## RuAl (Pm-3m), step along [010] on the Al-ended (100) surface, unreconstructed, one layer high, from the vicinal (201) surface with terraces 6.0 Å wide, second lowest-energy edge termination in PBEsol at midway chemical potentials, whose least coordinated atom is Al with 8 neighbours, with 0.5 fewer Al atoms per period than the crystal and its terraces would have
DFT (PBEsol) results
relaxation-induced lowering of the step energy E_step per repeat unit along the edge: -229 meV
additional missing neighbours per period along the step compared with the terraces (within 3.09 Å): 2
step-edge repeat length: 2.98 Å
step height: 2.98 Å